formula  space group  functional  result  measured
zirconium titanate  P-1  r2SCAN+U  D_calc 4.35 g/cc  ZrTiO4 (orthorhombic, Pbcn): density = 5.15 g/cm³ (theoretical density from unit cell)
Fe2VGa  Fm-3m  r2SCAN  D_calc 7.93 g/cc; ΔE vs. competing phases 18 meV atom⁻¹; atomization energy per atom 4.37 eV/atom; Fermi-level density of states 0.35 per eV per atom  -
CdCl2-type cobalt(II) chloride  -  r2SCAN+U+rVV10  D_calc 3.44 g/cc  density = 3.356 g/cm³ (CdCl2 type)
Ba3Sn2As4  P2/m  r2SCAN  D_calc 5.27 g/cc; atomization energy per atom 3.65 eV/atom; Fermi-level density of states 0.032 per eV per atom  -
Sc2V2SnGe  I4mm  r2SCAN  D_calc 5.47 g/cc; ΔE vs. competing phases 58 meV atom⁻¹; atomization energy per atom 4.65 eV/atom; Fermi-level density of states 0.39 per eV per atom  -
FeInO3  C2/m  r2SCAN  D_calc 5.77 g/cc; ΔE vs. competing phases 34 meV atom⁻¹; atomization energy per atom 4.85 eV/atom  -
HfN  P63/mmc  r2SCAN  D_calc 13.75 g/cc; ΔE vs. competing phases -61 meV atom⁻¹; atomization energy per atom 7.49 eV/atom; Fermi-level density of states 0.10 per eV per atom  HfN (NaCl type, Fm-3m): density = 13.8 g/cm³ (X-ray density); HfN (cubic, Fm-3m): cohesive energy = 7.57 eV per atom (atomization energy from thermochemical data at 298 K)
Sn5Te4  P-3m1  r2SCAN+rVV10  D_calc 6.62 g/cc; ΔE vs. competing phases 94 meV atom⁻¹; atomization energy per atom 3.20 eV/atom; Fermi-level density of states 0.46 per eV per atom  -